* bare Ru(0001) surface, methoxo(methyl)bis(methylcyclopentadienyl)hafnium adsorbed, surface cell area 1.01 nm²: r2SCAN+rVV10 (remark: crowded by its periodic images; the adsorbed molecule has a nearly broken bond) nearest-neighbour distance from the molecule's Hf to surface Ru 2.86 angstrom, nearest-neighbour distance from the molecule's C to surface Ru 2.14 angstrom, nearest-neighbour distance from the molecule's H to surface Ru 1.84 angstrom, Δd$_{max}$(Hf–C)/d$_0$ upon adsorption 27 %, adsorbate net charge from Bader analysis -0.10 e